DFT results

Formula, Symmetry, Method, Result
KNiPu₂S₄, #63, r²SCAN, computed bandgap 0.0 eV
NbCoAuZn, P4mm, r²SCAN, E_form -0.2 eV/atom
ordered CrSe₁.₅S₀.₅, #156, r2SCAN+rVV10, m_e* 2.10 m_e
YSc₄Zr, #38, r²SCAN, C11 110 GPa; C12 26.7 GPa; C13 29.4 GPa; C22 109 GPa; C23 40.4 GPa; C33 104 GPa
BaSiTeO6, P312, r²SCAN, Bader volume averaged over Ba sites 25.7 Å^3; Bader volume averaged over Si sites 2.6 Å^3; Bader volume averaged over Te sites 8.7 Å^3; Bader volume averaged over O sites 14.7 Å^3
GdP5, P21/m, r²SCAN, magnetization M 0.0 μ_B/atom
Sc₄ZrIn₃, #139, r²SCAN, ε_2^inter(3 eV) 11; ε_2^inter(5 eV) 9.0
K₃InNp₂O₉, #164, r2SCAN+U, electric field gradient V_zz at In 0.086 ×10²¹ V/m²; (V_xx − V_yy)/V_zz at the In site 0.00; magnitude of the In quadrupole coupling constant 1.60 MHz; highest In NQR frequency 0.267 MHz